Simulation summary

Q: What does PBEsol ΔSCF on r²SCAN+rVV10 geometries give for a Xe atom (bonded to 2 F) of intact adsorbed XeF2 on clean GaN(10-10) (coverage 1.01 per nm²) (remark: its lab check passed, but had no case like this; at best metastable, as a reacted form is lower; less sure, as electrons probably drifted into a level that the hole pulls down)?
A: The core-level Xe 3d5/2 binding energy (from the vacuum level of the adsorbate-free surface, calibrated to one measured line) is 675.52 eV.

Task: estimate the r²SCAN ΔSCF on r²SCAN+rVV10 geometries result for a Xe atom (no bond to the surface) of reacted XeF2 (split into Xe (with no bond to the surface) and 2 × F (on Ge)) on OH/H-terminated Ge(100)-(2×1) (one of each per dimer, all OH on the same side of the dimer row) (coverage 0.78 per nm²) (remark: its lab check passed, but had no case like this; other products may be lower).
Answer: core-level Xe 3d5/2 binding energy (from the vacuum level of the adsorbate-free surface, calibrated to one measured line) 675.09 eV